First-principles data

r²SCAN+SOC gives a neutral vacant Pd site (Va<sub>Pd</sub>) (site 1 of 2) in Pd<sub>3</sub>WTi<sub>2</sub>Ge<sub>3</sub> [Amm2, orthorhombic] (simulation box of 36 atoms) a density of electronic states g(E) within roughly 0.4 eV on either side of the Fermi level of 0.689 states/eV per atom.

optB88-vdW gives a neutral La-on-Rh antisite (La<sub>Rh</sub>) in RhLa<sub>4</sub> [I4<sub>1</sub>/amd, tetragonal] (simulation box of 30 atoms) a density of electronic states g(E) within roughly 0.4 eV on either side of the Fermi level of 1.321 states/eV per atom.

PBEsol gives neutral N at an interstitial site (N<sub>i</sub>) in Al<sub>11</sub>RuY [P-1, triclinic] (simulation box of 26 atoms) a density of electronic states g(E) within roughly 0.4 eV on either side of the Fermi level of 0.379 states/eV per atom.

N12 gives Hf<sub>3</sub>Te<sub>2</sub> [I4/mmm, tetragonal] a density of electronic states g(E) within roughly 0.4 eV on either side of the Fermi level of 0.576 states/eV per atom.